[DD-PBE0 on HSE06 geometries] wurtzite GaN (space group P6_3mc), pair made of a zinc-for-gallium substitution and a fluorine-for-nitrogen substitution, charge 0, spin 1/2, about C1 symmetry, nucleus: Zn with 3 N at 1.96 to 1.98 Å and 1 F at 2.20 Å, part of the defect, 3.43 Å from the atom with the most spin (remark: this charge is never the stable one; the isotropic part lacks core polarization): ⁶⁷Zn isotropic hyperfine interaction A_iso = 2.91 MHz, ⁶⁷Zn dipolar hyperfine coupling T (A∥ = a_iso + 2T) = 1.37 MHz
[HSE] wurtzite ZnO, pair made of a sodium-for-zinc substitution and a lithium-for-zinc substitution, charge -1, spin 1/2, about C1 symmetry, nucleus: Zn with 4 O at 1.94 to 2.01 Å, 2.01 Å from the atom with the most spin (remark: the isotropic part lacks core polarization): ⁶⁷Zn isotropic hyperfine interaction A_iso = -17.7 MHz, ⁶⁷Zn dipolar hyperfine coupling T (A∥ = a_iso + 2T) = 1.99 MHz
[r2SCAN on HSE06 geometries] alpha-Al2O3, pair made of a zinc-for-aluminum substitution and a germanium-for-aluminum substitution, charge +1, spin 1/2, about C1 symmetry, nucleus: Zn with 6 O at 1.92 to 2.18 Å, part of the defect, 2.08 Å from the atom with the most spin (remark: the isotropic part lacks core polarization): ⁶⁷Zn isotropic hyperfine interaction A_iso = -50.1 MHz, ⁶⁷Zn dipolar hyperfine coupling T (A∥ = a_iso + 2T) = -18.5 MHz
[PBEsol on HSE06 geometries] beta-Ga2O3 (space group C2/m), Al on Ga's site next to Zn on Ga's site, charge 0, spin 1/2, on the Ga site with 4 O at a mean 1.84 Å and the Ga site with 6 O at a mean 2.00 Å, about C1 symmetry, nucleus: Zn with 4 O at 1.89 to 2.03 Å, part of the defect, 2.03 Å from the atom with the most spin (remark: the isotropic part lacks core polarization): ⁶⁷Zn isotropic hyperfine interaction A_iso = -11.1 MHz, ⁶⁷Zn dipolar hyperfine coupling T (A∥ = a_iso + 2T) = -2.60 MHz